Calculations on TiHfPtSe₆ [P312] with r²SCAN+rVV10 yield an enthalpy of formation of -1.03 eV per atom.

Calculations on HfZrNi2 [Amm2] with vdW-DF-cx yield an enthalpy of formation of -0.51 eV per atom.

Calculations on Na₄SrAs₂ [R3̄m] with MACE-MPA-0 (machine-learned potential) yield a polycrystalline shear modulus in the Voigt-Reuss-Hill approximation of 17.03 GPa, a Young's modulus (Voigt–Reuss–Hill average) of 43.11 GPa, a second-order elastic constant C11 of 61.59 GPa, a second-order elastic constant C12 of 25.80 GPa, a second-order elastic constant C13 of 15.60 GPa and a second-order elastic constant C33 of 45.01 GPa.

Calculations on Cs2Au2Zn2TeSe3 [Cm] with HSE06 hybrid DFT yield an enthalpy of formation of -0.83 eV per atom.